DFT results

the gas-phase reaction [GaHCl2]2 → 2 GaHCl2 was studied in a collision-limit estimate on CCSD(T)//PBE0-D3(BJ) (remark: not checked against measurements), where its log10 of an upper bound on the high-pressure rate constant in s⁻¹ at 200 °C equals 7.6, its log10 of an upper bound on the high-pressure rate constant in s⁻¹ at 300 °C equals 9.5 and its log10 of an upper bound on the high-pressure rate constant in s⁻¹ at 400 °C equals 10.8.
Within a collision-limit estimate on PBE0-D3(BJ), the gas-phase reaction GeCl3(OSiH3) → GeCl2(OSiH3) + Cl (remark: not checked against measurements) is found to have a log10 of an upper bound on the high-pressure rate constant in s⁻¹ at 200 °C of -24.2, a log10 of an upper bound on the high-pressure rate constant in s⁻¹ at 300 °C of -17.1 and a log10 of an upper bound on the high-pressure rate constant in s⁻¹ at 400 °C of -12.1.
the gas-phase reaction WO2(NEtMe)2 → WO2(NEtMe) + NEtMe was studied in a collision-limit estimate on ωB97M-V//PBE0-D3(BJ) (remark: not checked against measurements), where its log10 of an upper bound on the high-pressure rate constant in s⁻¹ at 200 °C equals -19.1, its log10 of an upper bound on the high-pressure rate constant in s⁻¹ at 300 °C equals -12.2 and its log10 of an upper bound on the high-pressure rate constant in s⁻¹ at 400 °C equals -7.4.
the gas-phase reaction ZnMe(SMe) → ZnMe + SMe was studied in a collision-limit estimate on r2SCAN-D4//PBE0-D3(BJ) (remark: not checked against measurements), where its log10 of an upper bound on the high-pressure rate constant in s⁻¹ at 200 °C equals -17.8, its log10 of an upper bound on the high-pressure rate constant in s⁻¹ at 300 °C equals -11.7 and its log10 of an upper bound on the high-pressure rate constant in s⁻¹ at 400 °C equals -7.3.
the gas-phase reaction SnCl3(OH) → SnCl2(OH) + Cl was studied in a collision-limit estimate on ωB97M-V//PBE0-D3(BJ) (remark: not checked against measurements), where its log10 of an upper bound on the high-pressure rate constant in s⁻¹ at 200 °C equals -22.0, its log10 of an upper bound on the high-pressure rate constant in s⁻¹ at 300 °C equals -15.2 and its log10 of an upper bound on the high-pressure rate constant in s⁻¹ at 400 °C equals -10.4.
Within a collision-limit estimate on PBE0-D3(BJ), the gas-phase reaction NBr2 → NBr + Br (remark: not checked against measurements) is found to have a log10 of an upper bound on the high-pressure rate constant in s⁻¹ at 200 °C of -1.6, a log10 of an upper bound on the high-pressure rate constant in s⁻¹ at 300 °C of 1.4 and a log10 of an upper bound on the high-pressure rate constant in s⁻¹ at 400 °C of 3.5.
Within a collision-limit estimate on r2SCAN-D4//PBE0-D3(BJ), the gas-phase reaction ZrF3Cl → ZrF2Cl + F (remark: not checked against measurements) is found to have a log10 of an upper bound on the high-pressure rate constant in s⁻¹ at 200 °C of -53.7, a log10 of an upper bound on the high-pressure rate constant in s⁻¹ at 300 °C of -41.3 and a log10 of an upper bound on the high-pressure rate constant in s⁻¹ at 400 °C of -32.6.
the gas-phase reaction Si(tBu)Cl3 → SiCl3 + tBu was studied in a collision-limit estimate on r2SCAN-D4//PBE0-D3(BJ) (remark: not checked against measurements), where its log10 of an upper bound on the high-pressure rate constant in s⁻¹ at 200 °C equals -14.0, its log10 of an upper bound on the high-pressure rate constant in s⁻¹ at 300 °C equals -8.0 and its log10 of an upper bound on the high-pressure rate constant in s⁻¹ at 400 °C equals -3.8.
the gas-phase reaction AsH2(OSiMe3) → AsH2 + OSiMe3 was studied in a collision-limit estimate on r2SCAN-D4//PBE0-D3(BJ) (remark: not checked against measurements), where its log10 of an upper bound on the high-pressure rate constant in s⁻¹ at 200 °C equals -16.0, its log10 of an upper bound on the high-pressure rate constant in s⁻¹ at 300 °C equals -10.0 and its log10 of an upper bound on the high-pressure rate constant in s⁻¹ at 400 °C equals -5.8.
Within a collision-limit estimate on ωB97M(2)//PBE0-D3(BJ), the gas-phase reaction SiCl2(NH2Me) → SiCl2 + MeNH2 (remark: not checked against measurements) is found to have a log10 of an upper bound on the high-pressure rate constant in s⁻¹ at 200 °C of 6.1, a log10 of an upper bound on the high-pressure rate constant in s⁻¹ at 300 °C of 8.1 and a log10 of an upper bound on the high-pressure rate constant in s⁻¹ at 400 °C of 9.5.
Within a collision-limit estimate on CCSD(T)//PBE0-D3(BJ), the gas-phase reaction COF2 → CF2 + O (remark: not checked against measurements) is found to have a log10 of an upper bound on the high-pressure rate constant in s⁻¹ at 200 °C of -54.1, a log10 of an upper bound on the high-pressure rate constant in s⁻¹ at 300 °C of -41.6 and a log10 of an upper bound on the high-pressure rate constant in s⁻¹ at 400 °C of -32.8.
Within a collision-limit estimate on ωB97M(2)//PBE0-D3(BJ), the gas-phase reaction As(NH2)3 → As(NH2)2 + NH2 (remark: not checked against measurements) is found to have a log10 of an upper bound on the high-pressure rate constant in s⁻¹ at 200 °C of -14.6, a log10 of an upper bound on the high-pressure rate constant in s⁻¹ at 300 °C of -8.8 and a log10 of an upper bound on the high-pressure rate constant in s⁻¹ at 400 °C of -4.8.